{"formula": "monoclinic In₂AuAgO₄", "sg": "#10", "xc": "r2SCAN", "volume [Å^3/atom]": 15}
{"formula": "Gd2S3", "sg": "Pnma", "xc": "HSE06", "net magnetic moment μ [μB per atom]": 2.8}
{"formula": "triclinic InClBr₂", "sg": "#1", "case": "sheet, 1 layer thick", "xc": "mTASK", "conduction band minimum below the vacuum level [eV]": 3.4}
{"formula": "SrRh2As2", "sg": "P21/c", "case": "Y substituting for Sr, 1 in 8", "xc": "r2SCAN+D3(BJ)", "DOS within ~0.4 eV of EF [states/eV per atom]": 0.429}
{"formula": "Rb2HfCl6", "sg": "R-3", "xc": "PBEsol", "unit-cell edge length a [angstrom]": 7.140, "lattice constant c [angstrom]": 17.49, "density [g cm⁻³]": 3.626, "mean distance to the closest neighbouring atom [angstrom]": 2.691, "min. internuclear distance [angstrom]": 2.443}
{"formula": "orthorhombic ordered Rb₀.₅Cs₀.₅Au₂As₀.₇₅P₀.₂₅", "sg": "#21", "xc": "PBEsol", "remark": "doubtful", "CBM effective mass [mₑ]": 0.27}
{"formula": "tetragonal AlW(100) slab", "sg": "#129", "case": "13.0 Å thick layer", "xc": "rev-vdW-DF2", "remark": "doubtful: it includes the strain energy of another functional's geometry", "E_surf [J m⁻²]": 2.9}
{"formula": "cubic AlWTaTi", "sg": "#216", "xc": "PBEsol", "DOS within ~0.4 eV of EF [states/eV per atom]": 0.634}
{"formula": "cubic Gd₂SrO₄", "sg": "#227", "case": "K on the Sr site, substitution level 1/4", "xc": "HSE06", "calculated max. energy gap near EF [eV]": 4.676, "calculated energy gap between occupied and unoccupied states [eV]": 0.000, "total magnetic moment per cell [Bohr magnetons]": 55, "largest local magnetic moment (spin contribution) [Bohr magnetons]": 6.840}
{"formula": "orthorhombic InRbCsBr₅", "sg": "#47", "xc": "PBEsol+D3", "remark": "doubtful", "mh* (harmonic average over directions) [mₑ]": 1.003}
{"formula": "Hg3ZnS2Se2", "sg": "Cmm2", "case": "neutral Hg-on-Zn antisite, 32-atom cell", "xc": "r2SCAN", "mean radial displacement of the defect's first coordination shell (positive outward) [angstrom]": 0.189, "maximum displacement of a host atom from its unrelaxed position [angstrom]": 0.232}
{"formula": "D019 PtCo₃(0001) slab", "case": "4.1 Å thick layer", "xc": "r2SCAN", "net magnetic moment μ [μB per atom]": 1.7}
{"formula": "tetragonal Al₆VNb", "sg": "#123", "case": "neutral Al-site vacancy (next to 8 Al and 4 V), vs. pure elements, 32 atoms/cell", "xc": "PBEsol", "E_f [eV]": 2.2}
{"formula": "trigonal In₃Au₂PtSc₃", "sg": "#157", "case": "Cd on the Au site, substitution level 1/6", "xc": "HSE06", "DOS within ~0.4 eV of EF [states/eV per atom]": 0.302}
{"formula": "La3Pt2NiIn3", "sg": "P31m", "case": "neutral In interstitial, 27-atom cell", "xc": "HSE06", "remark": "doubtful: the average over energy may be far from the value at the Fermi level itself, and can even change the other way", "DOS within ~0.4 eV of EF [states/eV per atom]": 0.452}
{"formula": "tetragonal ordered Mg₀.₄Cd₀.₆Te(100) slab", "sg": "#119", "case": "9.2 Å thick layer", "xc": "PBEsol+D3(BJ)", "conduction band minimum below the vacuum level [eV]": 3.6}